CsCl-type CsI in Pm-3m, (110) surface, 15.9 Å film; GGA-PBEsol; E_surf 0.13 J/m2
ZrCuSiAs in P4/nmm, (100) surface, 3.6 Å film; WC; near-Fermi-level density of states (DOS, window half-width ≈ 0.2 eV) 0.664 states/eV per atom